Calculated properties

| formula | symmetry | theory | result |
|---|---|---|---|
| Y2RuPt3Si4 | P-4m2 | DFT-r2SCAN | interband contribution to ε2 at 0.5 eV 35; interband contribution to ε2 at 0.75 eV 34; interband contribution to ε2 at 1 eV 29; interband contribution to ε2 at 1.25 eV 26; interband contribution to ε2 at 1.5 eV 17; interband contribution to ε2 at 2 eV 17 |
| MgPtGa4 | Cmcm | DFT-r2SCAN | interband contribution to ε2 at 3 eV 15; interband contribution to ε2 at 5 eV 6.0 |
| Mg2In3Bi2 | C2/m | r²SCAN+rVV10 | interband contribution to ε2 at 0.5 eV 66; interband contribution to ε2 at 0.75 eV 78; interband contribution to ε2 at 1 eV 71; interband contribution to ε2 at 1.25 eV 51; interband contribution to ε2 at 1.5 eV 48; interband contribution to ε2 at 2 eV 35 |
| Zr2PdPt | Pmn2_1 | DFT-r2SCAN | interband contribution to ε2 at 3 eV 11; interband contribution to ε2 at 5 eV 10 |
| HfIr2Pd | P4/mmm | DFT-r2SCAN | interband contribution to ε2 at 0.5 eV 28; interband contribution to ε2 at 0.75 eV 45; interband contribution to ε2 at 1 eV 39; interband contribution to ε2 at 1.25 eV 24; interband contribution to ε2 at 1.5 eV 25; interband contribution to ε2 at 2 eV 17 |
| La2PdZn5 | Cmcm | DFT-r2SCAN | interband contribution to ε2 at 3 eV 10; interband contribution to ε2 at 5 eV 7.6 |
| Sr3CrV2O9 | P-3m1 | r²SCAN+U | interband contribution to ε2 at 0.5 eV 3.7; interband contribution to ε2 at 0.75 eV 3.0; interband contribution to ε2 at 1 eV 0.81; interband contribution to ε2 at 1.25 eV 0.21; interband contribution to ε2 at 1.5 eV 0.01; interband contribution to ε2 at 2 eV 0.11 |
| Ca2Pd5Sb2 | P4/mmm | DFT-r2SCAN | interband contribution to ε2 at 0.5 eV 26; interband contribution to ε2 at 0.75 eV 25; interband contribution to ε2 at 1 eV 26; interband contribution to ε2 at 1.25 eV 25; interband contribution to ε2 at 1.5 eV 14; interband contribution to ε2 at 2 eV 15 |
| La4SnAs2Te | P2/m | r²SCAN+rVV10 | interband contribution to ε2 at 3 eV 8.3; interband contribution to ε2 at 5 eV 8.2 |
| Ba3Pd4Sn2 | C2/m | DFT-r2SCAN | interband contribution to ε2 at 0.5 eV 46; interband contribution to ε2 at 0.75 eV 27; interband contribution to ε2 at 1 eV 20; interband contribution to ε2 at 1.25 eV 17; interband contribution to ε2 at 1.5 eV 13; interband contribution to ε2 at 2 eV 12 |
| FeNiCu | Imm2 | DFT-r2SCAN | interband contribution to ε2 at 0.5 eV 13; interband contribution to ε2 at 0.75 eV 15; interband contribution to ε2 at 1 eV 21; interband contribution to ε2 at 1.25 eV 19; interband contribution to ε2 at 1.5 eV 21; interband contribution to ε2 at 2 eV 24 |
| ScHf3 | Pmmn | DFT-r2SCAN | interband contribution to ε2 at 0.5 eV 37; interband contribution to ε2 at 0.75 eV 35; interband contribution to ε2 at 1 eV 40; interband contribution to ε2 at 1.25 eV 28; interband contribution to ε2 at 1.5 eV 22; interband contribution to ε2 at 2 eV 22 |
| YRh2Zn3 | Cmcm | DFT-r2SCAN | interband contribution to ε2 at 0.5 eV 58; interband contribution to ε2 at 0.75 eV 52; interband contribution to ε2 at 1 eV 30; interband contribution to ε2 at 1.25 eV 24; interband contribution to ε2 at 1.5 eV 19; interband contribution to ε2 at 2 eV 18 |
| Ba4ONF2 | P2/m | DFT-r2SCAN | interband contribution to ε2 at 3 eV 1.5; interband contribution to ε2 at 5 eV 3.1 |
| Ag2AuSnS4 | I-42m | DFT-r2SCAN | interband contribution to ε2 at 0.5 eV 15; interband contribution to ε2 at 0.75 eV 7.9; interband contribution to ε2 at 1 eV 6.0; interband contribution to ε2 at 1.25 eV 1.5; interband contribution to ε2 at 1.5 eV 1.1; interband contribution to ε2 at 2 eV 4.2 |
| La2MgNi4Si3 | P-4m2 | DFT-r2SCAN | interband contribution to ε2 at 0.5 eV 93; interband contribution to ε2 at 0.75 eV 41; interband contribution to ε2 at 1 eV 24; interband contribution to ε2 at 1.25 eV 18; interband contribution to ε2 at 1.5 eV 16; interband contribution to ε2 at 2 eV 14 |
| SmPd2Ge2 | I4/mmm | DFT-r2SCAN | interband contribution to ε2 at 3 eV 8.9; interband contribution to ε2 at 5 eV 8.1 |
| Mg2Pd2Pt3 | C2/m | DFT-r2SCAN | interband contribution to ε2 at 0.5 eV 79; interband contribution to ε2 at 0.75 eV 57; interband contribution to ε2 at 1 eV 48; interband contribution to ε2 at 1.25 eV 42; interband contribution to ε2 at 1.5 eV 36; interband contribution to ε2 at 2 eV 23 |
| Zr10In3Sb3 | P-62m | DFT-r2SCAN | interband contribution to ε2 at 3 eV 11; interband contribution to ε2 at 5 eV 11 |
| Sn3AsSe2 | C2/c | r²SCAN+rVV10 | interband contribution to ε2 at 3 eV 18; interband contribution to ε2 at 5 eV 4.0 |
| Ba5LaIn6 | Immm | DFT-r2SCAN | interband contribution to ε2 at 3 eV 6.1; interband contribution to ε2 at 5 eV 4.2 |
| Sr3MgPd8 | R3m | DFT-r2SCAN | interband contribution to ε2 at 3 eV 9.5; interband contribution to ε2 at 5 eV 5.5 |
| La3SiN | Pnma | r²SCAN+rVV10 | interband contribution to ε2 at 0.5 eV 48; interband contribution to ε2 at 0.75 eV 24; interband contribution to ε2 at 1 eV 17; interband contribution to ε2 at 1.25 eV 16; interband contribution to ε2 at 1.5 eV 16; interband contribution to ε2 at 2 eV 15 |
| Cu3Co3S8 | R-3m | DFT-r2SCAN | interband contribution to ε2 at 3 eV 8.7; interband contribution to ε2 at 5 eV 2.8 |
| NiP4 | P2_1/c | DFT-r2SCAN | interband contribution to ε2 at 3 eV 14; interband contribution to ε2 at 5 eV 16 |
| Y5Si3C | P6_3/mcm | DFT-r2SCAN | interband contribution to ε2 at 3 eV 12; interband contribution to ε2 at 5 eV 9.4 |
| BaCa2Pt7B2 | R-3m | DFT-r2SCAN | interband contribution to ε2 at 0.5 eV 47; interband contribution to ε2 at 0.75 eV 43; interband contribution to ε2 at 1 eV 52; interband contribution to ε2 at 1.25 eV 45; interband contribution to ε2 at 1.5 eV 32; interband contribution to ε2 at 2 eV 16 |
| Pd6Ge2P | P-62m | DFT-r2SCAN | interband contribution to ε2 at 3 eV 11; interband contribution to ε2 at 5 eV 8.7 |
| Ti4Ru3Pt | Pmmm | DFT-r2SCAN | interband contribution to ε2 at 3 eV 28; interband contribution to ε2 at 5 eV 13 |
| LaRhZn2 | Cmcm | DFT-r2SCAN | interband contribution to ε2 at 3 eV 15; interband contribution to ε2 at 5 eV 6.8 |
| Sc2RhGe2 | P4/mbm | DFT-r2SCAN | interband contribution to ε2 at 0.5 eV 26; interband contribution to ε2 at 0.75 eV 19; interband contribution to ε2 at 1 eV 19; interband contribution to ε2 at 1.25 eV 18; interband contribution to ε2 at 1.5 eV 14; interband contribution to ε2 at 2 eV 16 |
| Ba2CuAgAu6 | C2/m | DFT-r2SCAN | interband contribution to ε2 at 0.5 eV 58; interband contribution to ε2 at 0.75 eV 34; interband contribution to ε2 at 1 eV 28; interband contribution to ε2 at 1.25 eV 24; interband contribution to ε2 at 1.5 eV 21; interband contribution to ε2 at 2 eV 15 |